Computed values

PET-OMat-S (machine-learned potential) run on CaRhSiN [#129] finished: bulk modulus = 116 GPa
PET-OMat-S (machine-learned potential) run on Fe6AlGa [#47], 3/3 superlattice finished: bulk modulus = 117 GPa
LDA run on MnSeS [#156], 1/1 superlattice finished: density of states within about 0.4 eV of the Fermi level = 0.636 states/eV per atom, spin polarisation near the Fermi level = -20.35 %, largest spin moment on one atom = 2.168 μB
GGA-PBEsol run on Ca2Sn4Se3S3 [#13], 2/2 superlattice finished: formation energy = -0.97 eV per atom